Calculated properties

Task: estimate the rev-vdW-DF2 result for MoO$_{2}$(NH)Cl$_{2}$* dissociation to MoO$_{2}$(NH)Cl* and Cl* on the Mo/N termination of β-Mo$_{2}$N(001) (remark: this method missed its lab check).
Answer: activation barrier relative to the adsorbed reactant 0.13 eV

Q: What does rev-vdW-DF2 give for the reaction CH3CH2CH2* → CH3CH2CH* + H* on Si-terminated TiSi(210) (axes b < c < a) (remark: this method missed its lab check; the barrier may be too low, as DFT didn't follow the whole path)?
A: The activation barrier relative to the adsorbed reactant is 0.68 eV.

Q: What does rev-vdW-DF2 give for the reaction Al(C$_{2}$H$_{5}$)I* → AlI* + C$_{2}$H$_{5}$* on Al-terminated γ-TiAl(110) (remark: this method missed its lab check)?
A: The activation barrier relative to the adsorbed reactant is 0.38 eV.

Task: estimate the RPBE//rev-vdW-DF2 result for CH$_{3}$C(CH$_{2}$)CH$_{3}$(ads) → CH$_{3}$CCH$_{3}$(ads) + CH$_{2}$(ads) on Si-terminated t-WSi$_{2}$(112).
Answer: activation barrier relative to the adsorbed reactant 1.58 eV and apparent activation energy relative to the gas-phase reactant 1.29 eV

Q: What does RPBE//rev-vdW-DF2 give for the reaction Mo(CH2CHCH2)Cp(CO)2* → Mo(CH2CHCH)Cp(CO)2* + H* on Mo(110) (remark: it probably has a faster way to split)?
A: The activation barrier relative to the adsorbed reactant is 0.86 eV and the apparent activation energy relative to the gas-phase reactant is -1.47 eV.

Task: estimate the RPBE//rev-vdW-DF2 result for the reaction SiOC(CF3)(CHC(CF3)(O))* → hfac* + Si* on Cu(111) (hfac: hexafluoroacetylacetonate) (remark: only an estimate, as no saddle converged; the top lies below the separated reactants or products).
Answer: activation barrier relative to the adsorbed reactant -0.08 eV

Q: What does rev-vdW-DF2 give for CH$_{3}$CH(C)NC(CH$_{3}$)O* → CH$_{3}$C(O)N* + CH$_{3}$CHC* on Co(0001) (remark: this method missed its lab check)?
A: The activation barrier relative to the adsorbed reactant is 0.79 eV.

Task: estimate the r2SCAN+rVV10//rev-vdW-DF2 result for the reaction OH* → H* + O* on Si-terminated IrSi(011) (axes b < a < c) (remark: the same calculation in rev-vdW-DF2 missed its lab check).
Answer: activation barrier relative to the adsorbed reactant 1.53 eV

Task: estimate the r2SCAN+rVV10//rev-vdW-DF2 result for CCCCC* → CCC* + C2* on Si-terminated RhSi(011) (MnP type, lattice parameters b < a < c) (remark: the same calculation in rev-vdW-DF2 missed its lab check; a much lower path may exist).
Answer: activation barrier relative to the adsorbed reactant 2.08 eV

Task: estimate the optB88-vdW//rev-vdW-DF2 result for Ni(CO)$_{4}$(ads) → Ni(CO)$_{3}$(ads) + CO(ads) on NiAl(110) (Al/Ni termination, Al precoverage 12.8 nm⁻²) (supercell area of 0.94 nm²) (remark: the same calculation in rev-vdW-DF2 missed its lab check on clean surfaces' barriers; the surface itself rearranges; an adsorbed state may be short-lived; the saddle has no imaginary mode on a rigid slab).
Answer: activation barrier relative to the adsorbed reactant 0.50 eV

Task: estimate the RPBE//rev-vdW-DF2 result for the reaction Ir(CH3C(O)CHC(CH2)O)(acac)* → Ir(acac)* + CH3C(O)CHC(CH2)O* on Al/Ir-terminated IrAl(110) (acac: acetylacetonate) (remark: the barrier may be far too high, as the path may not begin at the reactant's lowest pose; DFT didn't follow the whole path).
Answer: activation barrier relative to the adsorbed reactant 1.67 eV

Task: estimate the rev-vdW-DF2 result for the reaction TaNCl3* → TaCl3* + N* on N-terminated ε-TaN(10-11) (remark: this method missed its lab check; the saddle is mainly another motion than the bond's breaking).
Answer: activation barrier relative to the adsorbed reactant 1.73 eV

Q: What does r2SCAN+rVV10//rev-vdW-DF2 give for CH$_{3}$N(C)CH$_{2}$C(CH)O* → CH$_{3}$N(C)CH$_{2}$CO* + CH* on Ni(111) (remark: the same calculation in rev-vdW-DF2 missed its lab check)?
A: The activation barrier relative to the adsorbed reactant is 0.80 eV.

Q: What does rev-vdW-DF2 give for the reaction Al(C2H5)3* → Al(C2H5)2* + C2H5* on Al-terminated θ-CuAl2(001) precovered with 8.2 Cl per nm² (1.46 nm² cell) (remark: this method missed its lab check on clean surfaces' barriers; the surface itself rearranges)?
A: The activation barrier relative to the adsorbed reactant is 0.47 eV.

Q: What does RPBE//rev-vdW-DF2 give for CHNH$_{2}$(ads) → CHNH(ads) + H(ads) on TiN(100) with mixed N/Ti termination (remark: the barrier may be too low, as DFT didn't follow the whole path)?
A: The activation barrier relative to the adsorbed reactant is 0.80 eV.

Task: estimate the rev-vdW-DF2 result for F atom transfer from adsorbed SiF$_{2}$CH$_{3}$ to the Si-terminated C54-TiSi$_{2}$(111) surface, leaving SiFCH$_{3}$* (remark: this method missed its lab check).
Answer: activation barrier relative to the adsorbed reactant 0.32 eV

Task: estimate the r2SCAN+rVV10//rev-vdW-DF2 result for bond scission in adsorbed CH$_{3}$NCH$_{2}$ yielding CH$_{3}$NCH* + H* on the Ni/Si termination of NiSi(010) (Miller indices for b < a < c) (remark: the same calculation in rev-vdW-DF2 missed its lab check).
Answer: activation barrier relative to the adsorbed reactant 1.07 eV and apparent activation energy relative to the gas-phase reactant -1.76 eV

Q: What does rev-vdW-DF2 give for the dissociation of cyclo[CH$_{2}$CH$_{2}$CH$_{2}$CH$_{2}$CH$_{2}$CH$_{2}$]* into cyclo[CH$_{2}$CH$_{2}$CH$_{2}$CH$_{2}$CH$_{2}$CH]* and H* on the Si-terminated (112) surface of tetragonal MoSi$_{2}$ (remark: this method missed its lab check)?
A: The activation barrier relative to the adsorbed reactant is 1.35 eV and the apparent activation energy relative to the gas-phase reactant is 0.89 eV.

Task: estimate the r2SCAN+rVV10//rev-vdW-DF2 result for SiH$_{2}$Cl(a) → SiH$_{2}$(a) + Cl(a) on the Si-terminated (111) face of NiSi$_{2}$ (remark: the same calculation in rev-vdW-DF2 missed its lab check).
Answer: activation barrier relative to the adsorbed reactant 0.75 eV

Task: estimate the rev-vdW-DF2 result for the reaction Ru(PhEt)(chd)* → Ru(cyclo[CH2CHCHCHCHCH])(PhEt)* + H* on Ru(0001) precovered with 7.5 O per nm² (1.59 nm² cell, PhEt: ethylbenzene, chd: 1,3-cyclohexadiene) (remark: this method missed its lab check on clean surfaces' barriers).
Answer: activation barrier relative to the adsorbed reactant 0.45 eV and TS energy shift, covered minus clean surface, gas-referenced -0.31 eV

Q: What does r2SCAN+rVV10//rev-vdW-DF2 give for the surface reaction COH_ads → CO_ads + H_ads on single-crystal W(110) (remark: the same calculation in rev-vdW-DF2 missed its lab check)?
A: The activation barrier relative to the adsorbed reactant is 1.03 eV.

Q: What does r2SCAN+rVV10//rev-vdW-DF2 give for CH$_{3}$F* -> CH$_{3}$* + F* on δ-Ni$_{2}$Si(100) with Ni termination, in the b < a < c setting (remark: the same calculation in rev-vdW-DF2 missed its lab check)?
A: The activation barrier relative to the adsorbed reactant is 1.14 eV and the apparent activation energy relative to the gas-phase reactant is 0.64 eV.

Q: What does rev-vdW-DF2 give for Al(CH$_{3}$)$_{2}$ClI(ads) → Al(CH$_{3}$)$_{2}$I(ads) + Cl(ads) on Al$_{3}$Sc(111) with mixed Al/Sc termination (remark: this method missed its lab check)?
A: The activation barrier relative to the adsorbed reactant is 0.29 eV.

Q: What does RPBE//rev-vdW-DF2 give for the Co(NO)_ads → Co_ads + NO_ads step on the Si-terminated CoSi$_{2}$(111) surface (remark: an earlier saddle may be higher)?
A: The activation barrier relative to the adsorbed reactant is 1.83 eV.